Simulation summary

* Ba4CaS5 in R-3m: r2SCAN and r2SCAN+rVV10 ε(0) 12.5
* Zn₂Ti₃O₈ in No. 12: r2SCAN ε(0) 60.9
* zinc-blende copper monochloride: r2SCAN ε(0) 7.0; vs lab value: static permittivity 8.3 (cubic, -43m, clamped)
* Ba2RuO5 in I4mm: r2SCAN ε(0) 11.1
* ZnGe(PO4)2 in C2/m: r2SCAN ε(0) 12.5
* La3Sc5O12 in Ia-3d: r2SCAN ε(0) 17.3
* orthorhombic perovskite NdTiO₃: r2SCAN+U and HSE06 ε(0) 19.3
* Fe2GeO5 in P-1: r2SCAN+U and HSE06 ε(0) 14.2
* manganous ferrocyanide (Mn₂Fe(CN)₆) in No. 162: r2SCAN and HSE06 ε(0) 6.7
* CaAl₂Si₆O₁₆ in No. 1: r2SCAN ε(0) 4.8
* Ba3SbP in P21/c: r2SCAN and r2SCAN+rVV10 ε(0) 19.2
* HgZnTe2 in I-42d: r2SCAN and r2SCAN+rVV10 ε(0) 15.7
* Sr₄As₂O in No. 139: r2SCAN and r2SCAN+rVV10 ε(0) 30.7
* CaInAlF6 in P312: r2SCAN ε(0) 13.4
* CaTi4(PO4)6 in R-3: r2SCAN ε(0) 14.5
* Ba3Bi2O6 in P-1: r2SCAN ε(0) 18.7
* CsAuSe₃ in No. 15: r2SCAN and r2SCAN+rVV10 ε(0) 9.2
* double perovskite Sm₂CoMnO₆: r2SCAN+U and HSE06 ε(0) 17.7
* NaAgF₄ in No. 140: r2SCAN ε(0) 5.2
* CdZn3S4 in P-43m: r2SCAN ε(0) 8.8
* caesium peroxide (Cs₂O₂) in No. 71: r2SCAN and r2SCAN+rVV10 ε(0) 6.9
* Ca₂Mg₂GeSi in No. 99: r2SCAN ε(0) 27.7
* digallium tetrachloride (GaCl₂) in No. 52: r2SCAN and r2SCAN+rVV10 ε(0) 17.7
* Bi₂AuF₁₂ in No. 2: r2SCAN+rVV10 and HSE06 ε(0) 6.1
* rhombohedral lanthanum oxide fluoride: r2SCAN ε(0) 14.0
* NaBaBO₃ in No. 12: r2SCAN ε(0) 9.9
* CaMnSiO4(OH) in P212121: r2SCAN+U and HSE06 ε(0) 9.8
* strontium thiocyanate (Sr(SCN)₂) in No. 15: r2SCAN ε(0) 6.4
* pre-perovskite PbTiO3 in I4/m: r2SCAN ε(0) 45.1; vs lab value: PbTiO3 (phase not stated): static permittivity 200 (approximate, ceramic with PbTiO3 main phase)
* Ag₂CuPS₄ in No. 82: r2SCAN ε(0) 9.9
* BaNb₂F₁₂ in No. 1: r2SCAN ε(0) 6.5
* Sr5CaSe6 in C2/m: r2SCAN and r2SCAN+rVV10 ε(0) 10.4